The reaction Si-O + HCl → Si-Cl + H-O of one molecule with one Si-O bond in SiO2 glass of ordinary density modelled by the bond-switching method (at one 1.62 Å bond picked as typical, with the attacked Si bonded to 4 O, and the leaving O to 2 Si at an angle of 127° to the bond) was studied in PBE0-D3(BJ) on r2SCAN+rVV10 geometries (remark: the glass is a bond-switching model), where its computed HOMO–LUMO gap at Γ of the initial molecule-free cell equals 8.31 eV, its computed band gap Eg of the simulation cell (Γ point, pre-reactive complex) equals 7.74 eV and its computed zone-center band gap of the reacted supercell equals 8.24 eV.

the reaction Ru(dmbd)(CO)3* → Ru(dmbd)(CO)2* + CO* on Ru(10-15) precovered with 5.9 NH per nm² (1.69 nm² cell, dmbd: 2,3-dimethylbutadiene) was studied in harmonic transition-state theory on optB88-vdW//rev-vdW-DF2 (remark: the same calculation in rev-vdW-DF2 missed its lab check on clean surfaces' barriers; the layer rearranges into a higher form than its reference, and a lower one may exist; an adsorbed state may be short-lived; the barrier may be far too high, as the path may not begin at the reactant's lowest pose; the search may have missed a lower arrangement of the layer; the barrier may be far too high, as the top wasn't joined to the reactant; no saddle, as the path falls straight to the products; may be too fast, as any rise to the separated fragments isn't counted), where its log10 kf(200 °C) in s⁻¹ equals 7.6, its log10 kf(300 °C) in s⁻¹ equals 8.6 and its log10 kf(400 °C) in s⁻¹ equals 9.4.

Within LAK on r2SCAN geometries, a Zn atom (bonded to 4 O; 3.63 Å from the defect) at an O vacancy (charge +2; the missing O was bonded to 2 Ga and 1 Zn; nearest metals Zn at 2.8 Å, Ga at 2.9 Å, Ga at 3.0 Å, Zn at 3.0 Å and Ga at 3.3 Å) in amorphous Ga-Zn-O with Ga:Zn = 1:2 (remark: such values missed their lab check; a learned potential made the glass; includes a lasting rearrangement of the glass) is found to have a ⁶⁷Zn quadrupolar coupling constant C_Q of 23.0 MHz.

Within r2SCAN+rVV10, a surface O atom (bonded to 2 Hf, and to Al of the adsorbate; 0.2 Å below the adsorbate-free surface's top heavy atom) beside intact adsorbed AlCl3 on fluorinated monoclinic HfO2(001) surface with 7.6 bridging F atoms per nm² (coverage 0.95 per nm²) (remark: one of several forms of this termination; the surface is metastable, as it has a lower form) is found to have a minimum bond distance r_min(O–Hf) of 2.03 Å, a longest O-Hf bond distance of 2.06 Å and an O–Al bond length to the adsorbate of 1.77 Å.